tetragonal rubidium cerium copper telluride (RbCeCuTe4) (space group P4/nmm), (111) face by r²SCAN+rVV10 → surface energy 0.47 J/m2